DFT results

Q: What does DFT-r2SCAN give for a neutral missing nickel atom (v_Ni) (next to 3 Ni and 3 Se) in CuNiSe2 (copper nickel selenide) (space group No. 156) (supercell size: 36 atoms, reference: pure elements)?
A: The formation energy is 0.49 eV.